Simulation summary

| Compound | Space group | System | Method | Result |
|---|---|---|---|---|
| Ni₂AuSi | P4/mmm, tetragonal | - | OFR2 | average DOS within approximately ±0.2 eV of the Fermi level 0.740 states/eV per atom; average Fermi velocity 3.199 10⁵ m/s |
| AlB3As4 | R3m | at 20 GPa | hybrid DFT (HSE06) | average DOS within approximately ±0.2 eV of the Fermi level 0.071 states/eV per atom |